crystal; symmetry; method; result
SrLaAg4 intermetallic; Immm; r²SCAN; formation energy -0.27 eV/atom
LaNi4Pt; Cmmm; r²SCAN; volume 14.9 Å³/atom
CaAg5In intermetallic; I-4m2; r²SCAN; "states at the Fermi level per eV per atom of its element (Ca 3d) 0.64; states at the Fermi level per eV per atom of its element (Ag 4d) 0.048; states at the Fermi level per eV per atom of its element (In 5s) 0.11; states at the Fermi level per eV per atom of its element (In 5p) 0.58"
ZrNb3Fe8; R3m; r²SCAN; "plasma frequency 3.13 eV; rms Fermi velocity 2.41 ×10⁵ m/s; resistivity times mean free path 14.1 ×10⁻¹⁶ Ω m²; lowest plasma frequency 2.85 eV; highest plasma frequency 3.26 eV; resistivity times mean free path along best axis 12.8 ×10⁻¹⁶ Ω m²"
C17H17BrO5; P21; r²SCAN+rVV10 shifted to the HSE06 gap; "refractive index at 589 nm (nearly perpendicular to the bc plane) 1.61; refractive index at 589 nm (along b) 1.78; refractive index at 589 nm (at 4° from c) 1.90"
SrCu5P3 (strontium copper phosphide); Cmcm; r²SCAN; theoretical band gap 0.00 eV
SrY3V4O16 (strontium yttrium vanadium oxide); P-4m2; r²SCAN; "plasma frequency 0.82 eV; rms Fermi velocity 1.04 ×10⁵ m/s; resistivity times mean free path 79.9 ×10⁻¹⁶ Ω m²; lowest plasma frequency 0.66 eV; highest plasma frequency 0.90 eV; resistivity times mean free path along best axis 70.8 ×10⁻¹⁶ Ω m²"
Pd3Cu2Au4 intermetallic; C2/m; r²SCAN; "elastic constant (C44) 65.9 GPa; elastic constant (C55) 58.5 GPa; elastic constant (C66) 58.9 GPa; elastic constant (C15) 0.7 GPa; elastic constant (C25) -0.7 GPa; elastic constant (C35) 0.2 GPa"